With r2SCAN ΔSCF on r2SCAN+rVV10 geometries, we obtain for an F atom (bonded to W; one of 3 alike) of intact adsorbed WF6 on F/a-Al₂O₃ at 7.2 F atoms nm⁻² (coverage 0.90 per nm²) (remark: not checked against measurements; one small patch, and a learned potential made the glass; the surface is metastable, as it has a lower form; a bond of the surface opens; less sure, as electrons probably drifted into a level that the hole pulls down) a F 1s binding energy shift relative to F bonded to W in gas-phase WF₆ of -0.99 eV and a final-state contribution to the F 1s core-level shift relative to F bonded to W in gas-phase WF₆ of -1.06 eV.
With r2SCAN ΔSCF on r2SCAN+rVV10 geometries, we obtain for an F atom (in C4F5; bonded to C; F-C 1.39 Å; one of 3 alike) of reacted hexafluorobutadiene (split into F (on Ru) and C4F5 (on O and Ru)) on Ru(0001)-p(2×2)-O (θ = 1/4, hcp sites) (coverage 0.99 per nm²) (remark: not checked against measurements; other products may be lower) a F 1s core-electron binding energy (CEBE) shift vs. isolated C₄F₆ (F attached to C, 1.35 Å from the adjacent heavy atom), with the work function of the surface without adsorbate added of -3.24 eV, an initial-state part of the F 1s shift (relative to F bonded to C in gaseous C4F6, 1.35 Å from its heavy neighbour, after adding the adsorbate-free surface's work function) of -0.49 eV and a final-state (screening) part of the F 1s shift (relative to F bonded to C in gaseous C4F6, 1.35 Å from its heavy neighbour, after adding the adsorbate-free surface's work function) of -2.75 eV.